When YCuP2 [No. 119] is calculated with PBEsol+SOC, the calculated band gap is 0.00 eV. When Ge2O3 [P21/c] is calculated with MACE-MPA-0 (machine-learned potential), the E_form is -1.49 eV atom⁻¹. We ran DFT (r2SCAN) on Mn2PtGe [No. 123] (-2.4% uniaxial strain along [100]) and found that its mean atomic volume is 14.8 Å3/atom. We ran HSE06+D3(BJ) on Se [No. 12] (at 1 GPa) (remark: doubtful: it relaxed to a cell whose proportions differ from the given one's by over 8%) and found that its calculated band gap is 0.00 eV. In the lab, Se (P3121) at ambient pressure shows a band gap of 1.8 eV (298 K). When Hf2CSn MAX phase [No. 194] is calculated with SevenNet-0 (machine-learned potential), the E_form is -0.82 eV atom⁻¹. We ran DFT-PBEsol on Nb4VGe [No. 38] and found that its mean atomic volume is 16.3 Å3/atom. When Pb4Se3Te [C2/m] is calculated with PET-MAD-S 1.6 (machine-learned potential), the mean atomic volume is 31.0 Å3/atom. We ran DFT (r2SCAN) on BeZn3Se4 [Pm] (+0.8% biaxial strain in the (010) plane) and found that its distance from Zn to its farthest first-shell neighbor is 2.496 Å and its out-of-plane strain ε⊥ for the (010) orientation is -0.574 %.